Calculated properties

m-ZrO₂, Rh_Zr, charge 0, spin 1/2, about C1 symmetry, nucleus: Zr with 7 O at 2.07 to 2.27 Å, 3.61 Å from the atom with the most spin; HSE (remark: hardly checked against measurements for such a metal; the isotropic part is numerically unsure by about 3 MHz; the isotropic part lacks core polarization); a_iso(⁹¹Zr): -3.78 MHz
ZrHfO₄ [Pc, no. 7], N_O-Y_Hf associate, polar orthorhombic phase, Hf and Zr in alternate (001) planes, charge +3, spin 1/2, on the O site with 2 Hf and 1 Zr at a mean 2.11 Å, about C1 symmetry, nucleus: Zr with 6 O at 1.99 to 2.24 Å and 1 N at 2.26 Å, 2.26 Å from the atom with the most spin; PBEsol on HSE06 geometries (remark: the isotropic part is numerically unsure by about 3 MHz; the isotropic part lacks core polarization); a_iso(⁹¹Zr): 9.59 MHz